HSE06 at r²SCAN's lattice predicts that the Si self-interstitial in low quartz (silicon(IV) oxide) (charge +2, C1 symmetry, local vibrational mode: the highest of 3 found about its light atoms, mostly of atoms other than the defect's Si, in a phonon gap) (remark: its lab check passed, but had no case like this; further local modes may be missing) has a harmonic vibrational wavenumber of 1041 cm⁻¹.
rev-vdW-DF2 predicts that the band of the bend of GeH bonded to Cl and two Si (the higher in wavenumber of 2 such; one mode per cell) at the reacting site before the step Cl* + H* → HCl(g) (with one atom from each of two neighbouring top atoms that aren't dimerised (GeH-Cl and GeH-H); each site atom also has an outer H) on otherwise H-terminated Si(001)-2×1 (2.4 nm² surface cell) has an ω_harm of 666 cm⁻¹.